DFT results

[PBEsol, harmonic] orthorhombic Ga6Zr5Sc5 (Amm2): minimum PBEsol ω_opt at Γ (< 0 if imaginary) = -26 cm⁻¹, PBEsol wavenumber of the highest mode at q = 0 with no LO-TO correction = 295 cm⁻¹, minimum phonon wavenumber over wave vectors that double the unit cell (DFT-PBEsol, negative when imaginary) = -20 cm⁻¹, largest imaginary phonon frequency from PBEsol (shown as negative, 0 if none) = -26 cm⁻¹, maximum phonon frequency (PBEsol) = 297 cm⁻¹
[r2SCAN with independent particles and HSE06's gap, where absorption reaches 1 per μm] rhombohedral BiAs3Te6 (R3m), gap: HSE06, wavelength: 193, thickness: 500: optical absorption edge taken at α = 1 μm⁻¹ = 0.46 eV
[r2SCAN] tetragonal BeFe2 (I4/mcm): shear modulus μ = 116 GPa, E = 278 GPa
[BSE on r2SCAN] trigonal Cd2SeS (P3m1): linear dichroism at the S 1s absorption edge = 0.05 Mb, Bethe-Salpeter exciton binding energy Eb of the first S 1s absorption peak = -1.5 eV
[r2SCAN] tetragonal In8NiY2(1 0 0) slab (P4/mmm), nonmagnetic calculation: specific surface energy = 0.84 J/m^2
[r2SCAN] LiAsO3 (C2/c): calculated density = 3.72 g/cm³, energy relative to the most stable decomposition products = 27 meV/atom, E_coh per atom = 4.28 eV atom⁻¹; vs expt.: density = 3.66 g/cm³ (single crystal, pycnometry)
[r2SCAN] stannite InZn2CuS4(1 0 1) slab: specific surface energy = 0.60 J/m^2
[r2SCAN] V3Mn3Si2 (R32): net magnetic moment μ = 0.32 μ_B/atom
[r2SCAN] Dy3CS2 (Immm): r2SCAN London penetration depth λL in the clean limit, including any SOC correction = 53 nm, clean-limit coherence length (r2SCAN, with any SOC correction) = 2593 nm, twice the first moment of the Eliashberg function α²F(ω) = 278 meV², logarithmic moment ω_log of the Eliashberg spectral function at the r2SCAN level, after any spin-orbit correction = 16.9 meV
[r2SCAN] Ru2Y2O7 pyrochlore(1 1 0) slab: electron work function = 4.29 eV
[HSE06] orthorhombic GaSm3O6 (Cmc2_1) (remark: without LO-TO splitting): highest Γ-point phonon frequency = 669 cm⁻¹
[anisotropic Eliashberg theory in r2SCAN] cubic AlTcHf2 (Fm-3m): Tc (anisotropic Eliashberg, r2SCAN) = 0.0 K
[Boltzmann equation in the hybrid HSE06] ScAsTe (P4/nmm), temperature: 300 (remark: without scattering by electrons; metallic, and in good metals electrons carry most of the heat; the lattice part leaves out scattering by electrons, so may be too high): κl,avg (HSE06, T = 300 K) = 3.6 W m-1 K-1, lattice thermal conductivity along the least conductive direction at 300 K (BTE, HSE06) = 1.53 W m-1 K-1, HSE06 Boltzmann-transport lattice thermal conductivity anisotropy (highest/lowest direction) at 300 K = 3.02
[G₀W₀@r2SCAN] monoclinic GaCo5 (C2/m), start: r²SCAN: G0W0 electron lifetime at 2 eV = 2.6 fs, mean free path for inelastic scattering of 2 eV electrons at the G0W0 level = 1.79 nm, quasihole lifetime at 2 eV from one-shot GW = 3.8 fs, G0W0 hole inelastic mean free path at 2 eV = 0.6 nm, mean free path for inelastic scattering of 5 eV electrons at the G0W0 level = 1.4 nm, ratio of majority-spin to minority-spin electron inelastic mean free paths at 2 eV (G0W0) = 13.9
[r2SCAN] tetragonal Rh4Mn (I4/m): calculated band gap = 0.00 eV
[r2SCAN+rVV10] monoclinic FeSbTe (P2_1/c): E_f = -0.01 eV atom⁻¹
[phonons alone in r2SCAN, at 300 K] L12 AlCu3: electron λ_mfp(300 K) = 18.6 nm, resistivity due to phonon scattering at 300 K, calculated with the r2SCAN functional and any correction for spin-orbit interaction = 3.99 μΩ·cm
[r2SCAN+rVV10] monoclinic ZrTe4 (P2_1/m), temperature: 300: r2SCAN-BTE phonon thermal conductivity at 300 K, maximised over all directions = 4.18 W m-1 K-1, average lattice thermal conductivity κL at 300 K without isotope scattering (Boltzmann transport equation, r2SCAN) = 2.14 W m-1 K-1, 4-phonon to total scattering rate ratio for heat-carrying modes (phonon BTE, r2SCAN, 300 K) = 6.6 %, mean free path above which phonons carry half of the heat at 300 K (Boltzmann transport, r²SCAN) = 33.4 nm, r2SCAN phonon thermal conductivity in the a direction at 300 K from Boltzmann transport theory = 0.97 W m-1 K-1, κph(300 K) parallel to b from the Peierls–Boltzmann equation at the r²SCAN level = 4.18 W m-1 K-1
[r2SCAN, from the Fermi surface] δ-Pd2Al3 (P-3m1): average Drude plasma frequency = 5.89 eV
[r2SCAN] Mg2Ge3O8 (P4332): electronic contribution to the dielectric constant from r2SCAN = 3.23
[r2SCAN+U] Mg4Mo2O9 (C2/c): largest atom-resolved magnetic moment = 0.49 Bohr magnetons, volume magnetization μ0M = 0.15 T, energy advantage of parallel spin alignment over the best alternative arrangement = 1 meV per magnetic atom
[Boltzmann equation in r2SCAN+U] Li2Ni3AlO6 (C2) (remark: without scattering by spins): lattice thermal conductivity anisotropy κ_max/κ_min at 300 K (r2SCAN+U, BTE) = 1.21, r2SCAN+U BTE phonon thermal conductivity κph in the direction of poorest heat conduction at 300 K = 9.28 W m-1 K-1, r2SCAN+U BTE lattice thermal conductivity κ_lat at 300 K, averaged over x, y and z = 10.55 W m-1 K-1
[r2SCAN] hexagonal CuScSi (P-62m): hyperbolic window width ΔE = 0.00 eV, chroma C* = 2, L* = 75, a* value = 0.00, b* (yellowness/blueness) = 2, minimum plasma energy over polarizations = 1.79 eV
[DD-r2SCANH with spin-orbit coupling] tetragonal AlInSb2 (P-4m2): offset of the lowest direct gap above the band gap computed with DD-r²SCANH = 0.00 eV